Calculated properties

1. near-interface V_N, Si₃N₄ on the polar faces of Al₀.₂₅Ga₀.₇₅N, Al₀.₂₅Ga₀.₇₅N(0001) metal face/a-Si₃N₄ interface 1, 1.5 Å into the Si₃N₄, mixed site with 1 Ga and 2 Si bonds: HISS (remark: one site in one model; the defect moves or rebonds away from this site; not converged with the cell's size; the same calculation in HSE06 missed its lab check) transition level above valence band of Al0.25Ga0.75N (+1/-1) 3.00 eV